amorphous InGaZnO4 of low density (4.75 g/cm³), 24 Zn atoms, defect-free, quenched sample 3 by HSE06 on r2SCAN geometries (remark: such values missed their lab check; a learned potential made the glass) => all-site mean magnitude of C_Q (eQV_zz/h) for ⁶⁷Zn 26.2 MHz, average magnitude of C_Q(⁶⁷Zn) for the 22 Zn atoms bonded to 4 O 25.8 MHz
amorphous In-Ga-Zn oxide (In:Ga:Zn = 5:1:3), 24 Zn atoms, defect-free, quenched sample 1 by HSE06 on r2SCAN geometries (remark: such values missed their lab check; a learned potential made the glass) => all-site mean magnitude of C_Q (eQV_zz/h) for ⁶⁷Zn 21.8 MHz, average magnitude of C_Q(⁶⁷Zn) for the 17 Zn atoms bonded to 4 O 21.5 MHz, average magnitude of C_Q(⁶⁷Zn) for the 5 Zn atoms bonded to 5 O 19.3 MHz
amorphous multicomponent oxide with In, Ga and Zn cations in a mole ratio of 4:2:3, 24 Zn atoms, defect-free, quenched sample 4 by LAK on r2SCAN geometries (remark: such values missed their lab check; a learned potential made the glass) => all-site mean magnitude of C_Q (eQV_zz/h) for ⁶⁷Zn 23.1 MHz, average magnitude of C_Q(⁶⁷Zn) for the 20 Zn atoms bonded to 4 O 24.2 MHz, average magnitude of C_Q(⁶⁷Zn) for the 4 Zn atoms bonded to 5 O 17.4 MHz
amorphous multicomponent oxide with In, Ga and Zn cations in a mole ratio of 3:1:1, 14 Zn atoms, defect-free, quenched sample 1 by HSE06 on r2SCAN geometries (remark: such values missed their lab check; a learned potential made the glass) => all-site mean magnitude of C_Q (eQV_zz/h) for ⁶⁷Zn 23.1 MHz, average magnitude of C_Q(⁶⁷Zn) for the 10 Zn atoms bonded to 4 O 21.0 MHz, average magnitude of C_Q(⁶⁷Zn) for the 3 Zn atoms bonded to 5 O 22.7 MHz